r2SCAN+rVV10 predicts that HfNi6Zn (P-6m2) has a ΔE_f of -0.22 eV/atom.